[r2SCAN] K2Al2Sb2O7 (P-3m1, trigonal): isochoric specific heat at 298 K = 0.503 J/(g K)
[r2SCAN] Cu3Nb2O8 (P-1, triclinic): isochoric specific heat at 298 K = 0.494 J/(g K)
[r²SCAN+U+rVV10] Co(SO4)2 (C2/m, monoclinic): isochoric specific heat at 298 K = 0.685 J/(g K)
[r²SCAN+rVV10] ordered CdSe0.75S0.25 (Pmn21, orthorhombic): isochoric specific heat at 298 K = 0.265 J/(g K)